AlN, Pt_{Al}, charge +2, spin 1/2, about Cs symmetry, nucleus: N with 3 Al at 1.90 to 1.95 Å and 1 Pt at 1.97 Å, 1.97 Å from the atom with the most spin, mean of 2 alike by DD-PBE0 on HSE06 geometries → isotropic ¹⁴N hfcc 11.0 MHz, ¹⁴N anisotropic hyperfine constant b (A∥ = a + 2b) 10.9 MHz, e²Qq/h (¹⁴N) 3.53 MHz, Voronoi spin population of the atom 0.195 electrons